{"compound": "Ti4Rh", "space_group": "I4/m", "method": "PBE", "formation enthalpy [eV/atom]": -0.4}
{"compound": "Ta2Be2C3", "space_group": "R-3m", "method": "r2SCAN", "formation enthalpy [eV/atom]": -0.5}
{"compound": "TlMnPO4", "space_group": "P63", "method": "r²SCAN+U", "formation enthalpy [eV/atom]": -2.2}
{"compound": "Mg3Be2Te5", "space_group": "Cmc21", "method": "r²SCAN+rVV10", "formation enthalpy [eV/atom]": -0.8}
{"compound": "KSrNbTcO6", "space_group": "F-43m", "method": "r2SCAN", "formation enthalpy [eV/atom]": -2.6}
{"compound": "LuHf2O4(AsO4)", "space_group": "I-42m", "method": "r2SCAN", "formation enthalpy [eV/atom]": -3.2}
{"compound": "Na2PdTe", "space_group": "P63/mmc", "method": "r2SCAN", "formation enthalpy [eV/atom]": -0.7}
{"compound": "NaMnFeO3", "space_group": "P3m1", "method": "r²SCAN+U", "formation enthalpy [eV/atom]": -1.8}
{"compound": "CaGeIrO6", "space_group": "P312", "method": "r2SCAN", "formation enthalpy [eV/atom]": -1.7}
{"compound": "CaHgPb", "space_group": "P63mc", "method": "r2SCAN", "formation enthalpy [eV/atom]": -0.5}
{"compound": "KTlCl2", "space_group": "P4/mmm", "method": "r2SCAN", "formation enthalpy [eV/atom]": -1.7}
{"compound": "Lu5Mg24", "space_group": "I-43m", "method": "r2SCAN", "formation enthalpy [eV/atom]": 0.0}
{"compound": "BiIrSe", "space_group": "Pmn21", "method": "r2SCAN", "formation enthalpy [eV/atom]": -0.3}
{"compound": "La2Au3Al5", "space_group": "Ibam", "method": "r2SCAN", "formation enthalpy [eV/atom]": -0.8}
{"compound": "Li3TlHgSe3", "space_group": "P2221", "method": "r²SCAN+rVV10", "formation enthalpy [eV/atom]": -0.9}
{"compound": "NaFe2As2", "space_group": "I4/mmm", "method": "PBE", "formation enthalpy [eV/atom]": -0.2}